crystal; space group; system; method; remark; result
Sr3B2N4; Pm-3m; (321) face; r2SCAN+rVV10; may be polar; surface energy σ 1.31 J/m²
intermetallic GdDy3Ni4; Pm; -; r²SCAN; -; formation energy per atom -0.40 eV per atom
normal spinel ZnFe2O4; -; (100) face, on: cation; r2SCAN+U; -; "E_ads(H2O) on a metal or metalloid ion -1.27 eV; E_ads(NH3) on a metal or metalloid ion -1.31 eV; adsorption energy difference (H2O minus NH3) at a metal or metalloid cation site 0.04 eV"
intermetallic HfIrGa5; P4/mmm; (102) face; r²SCAN; -; electron work function 4.31 eV
molybdenum carbide (Mo35C4); I4/mmm; (001) face; r²SCAN; -; surface energy σ 2.03 J/m²
CaPb2O2Br2; Pnma; -; HSE06; -; computed smallest direct gap 3.68 eV
magnesium molybdenum silicide (MgMo2Si2); P4/mbm; (201) face; r²SCAN; -; surface energy σ 2.18 J/m²
intermetallic Ta15V2In2; P4/mmm; -; r²SCAN; the magnetic order is undecided; net spin moment 0.00 μB/atom
potassium bismuth sulfide (K3BiS3); P2_13; H interstitial defect; r2SCAN+rVV10, against HSE06's band edges; -; "donor level below the CBM 1.53 eV; acceptor transition level relative to the valence band maximum 2.49 eV; deepest defect level measured from the nearest band edge 1.53 eV"
cesium sodium actinium hydride (Cs2NaAcH6); Fm-3m; -; DD-r2SCANH with spin-orbit coupling; -; minimum direct energy gap less the fundamental gap with the dielectric-dependent hybrid DD-r²SCANH 0.31 eV
LaInSeS2; Pnma; -; r2SCAN+rVV10; -; net spin moment 0.00 μB/atom
gallium aluminum nitride (GaAl3N4); Pmn2_1; (010) face; r2SCAN+rVV10; -; surface energy σ 2.38 J/m²
intermetallic Ta3W5Mo4; C2/m; (100) face; r²SCAN; -; surface energy σ 3.55 J/m²
niobium molybdenum germanide (Nb2MoGe2); P4/mbm; (221) face; r²SCAN; -; surface energy σ 1.62 J/m²
LiGdHg7Zn7Se8S8; Cm; (11-3) face; r2SCAN+rVV10; -; surface energy σ 0.50 J/m²
strontium zinc selenide (SrZn4Se5); P2_13; -; r²SCAN; -; cell volume per atom 24.1 Å^3/atom
La15MoO16Se4S8; Pmm2; -; r2SCANh; -; computed band gap 1.88 eV
cesium nickel telluride (CsNi2Te3); R-3m; compare: mixture; RPBE against the same mixture relaxed again; -; energy above the competing-phase mixture (RPBE) -14 meV atom⁻¹
Nb2CSe2; P3m1; -; r2SCAN+rVV10; -; formation energy per atom -0.93 eV per atom
RhSn11Ge3SbO32; C2/m; -; r²SCAN; -; formation energy per atom -1.75 eV per atom
Cr2GeO6; P4_2/mnm; -; r²SCAN; -; incompressibility 257 GPa
silver zinc aluminum telluride (AgZn2AlTe4); P-42m; -; r2SCAN+rVV10; -; formation energy per atom -0.44 eV per atom
cadmium gold oxide (Cd2Au2O7); Fd-3m; -; r2SCANh; -; "computed smallest direct gap 1.13 eV; density 9.18 g cm⁻³; energy above the lowest-energy combination of other phases 188 meV atom⁻¹"
NdSc(BO3)2; R-3; -; r²SCAN; 4f moments left out; net spin moment 0.00 μB/atom